Computed values

Cd4ZnBe3S8 [#5] by perturbation theory for the dielectric response (r2SCAN) => clamped-ion dielectric constant ε_∞ for polaron modeling 5.40